First-principles data

crystal & symmetry & functional & result \\
\hline
SrCa2SiCl2 & #71 & PET-OMat-S (machine-learned potential) & ω_max(Γ) of the simulation cell 288.2 1/cm \\
SrRuNiSi2 (strontium ruthenium nickel silicide) & #119 & PET-OMat-S (machine-learned potential) & Voigt–Reuss–Hill shear modulus 61.31 GPa; isotropic Young's modulus in the Voigt–Reuss–Hill (VRH) scheme 146.9 GPa; C11 192.2 GPa; C12 63.99 GPa; C13 50.13 GPa; C33 83.95 GPa \\